DFT results

CoTcTi₂ (211) surface (No. 225) | DFT (r2SCAN) | surface energy σ 2.91 J m⁻²
AgSb2S3Cl (P21/m), (210) surface | DFT (r2SCAN) | surface energy σ 0.24 J m⁻²
BaZnP2O7 (P-1) | r²SCAN+rVV10 | G-modulus 34 GPa | modulus of elasticity 87 GPa
V2SiO5 (Fddd) | r²SCAN+U | volumetric mass density 3.88 g/cm3 | energy above the convex hull of competing phases -11 meV/atom
YSc2SbTe3 (P21/m), (001) surface | DFT (r2SCAN) (remark: on (001), O next to Y, H to Te and Y, at a higher saddle than the lowest, with the bond at 1.70 Å) | r²SCAN transition state energy for dissociative chemisorption of H₂O 0.094 eV
HfTiInN (P-3m1) | DFT (r2SCAN) | volumetric mass density 9.46 g/cm3 | energy above the convex hull of competing phases 15 meV/atom | atomization energy per atom 5.72 eV per atom | Fermi-level density of states 0.41 per eV per atom
IrBi₂₄Te₂₃Se₂₄ (110) surface (No. 8) | r²SCAN+rVV10 (remark: perhaps lowered by a distortion) | surface energy σ 0.49 J m⁻²
Al₂La₅ (113̄) surface (No. 15) | DFT (r2SCAN) | vacuum work function 3.16 eV
stannite Cu2ZnGeS4 (I-42m) | DFT (r2SCAN) | ion-clamped dielectric constant (r²SCAN) 8.14; vs expt.: Cu2ZnGeS4 (phase not stated): electronic permittivity 6.3 (Sellmeier extrapolation to infinite wavelength, spectroscopic ellipsometry)
SnCaBa (No. 62) | HSE06 with spin-orbit coupling where it matters, averaged at 300 K, over all directions | direction-averaged hole mass from HSE06 0.66 mₑ
ordered Mg₀.₈Zn₀.₂O (No. 166) | derived from HSE06, and from the study of doping limits (r²SCAN, against HSE06's band edges) | Fermi energy range ΔEF between the two doping limits 3.51 eV
PdCa₂Ba (No. 63) | r²SCAN+rVV10 | magnetization M 0.00 μB/atom
Sc3Bi2Se (Fddd), (010) surface | r²SCAN+rVV10 | surface energy σ 0.59 J m⁻²
In₂Sm₅Te₂ (No. 64) | r²SCAN+rVV10 (remark: 4f moments left out) | magnetization M 0.33 μB/atom
Mo₂TiC₂ (No. 15) | r²SCAN+rVV10 | volumetric mass density 7.54 g/cm3 | energy above the convex hull of competing phases 109 meV/atom | atomization energy per atom 6.89 eV per atom | Fermi-level density of states 0.41 per eV per atom
Zn2TaN3 (Pmc21), (010) surface | r²SCAN+rVV10 | surface energy σ 1.06 J m⁻²